epsilon-FeSi [P213]
functional: DFT (LDA)
remark: doubtful: it includes the strain energy of another functional's geometry
formation energy: -0.7 eV per atom
expt.: formation enthalpy -78.9 kJ/mol (298 K)

stannite Cu2ZnSnSe4, point defect Ni_Cu, 1/8 substitution
functional: SCAN
remark: doubtful: the moment doesn't fit the electron count, so bands are partly filled on this k-mesh
calculated gap between filled and empty levels: 0.000 eV

wurtzite ZnTe (11-20) [P63mc, #186], 6.4 Å slab
functional: HSE06@PBE
ionization potential: 5.9 eV
expt.: ZnTe (F-43m): ionisation energy 5.79 eV

6H-ZnS
functional: DFT-PBEsol
calculated widest gap near the Fermi level: 1.893 eV
calculated gap between filled and empty levels: 1.893 eV
expt.: band gap 3.84 eV (6H)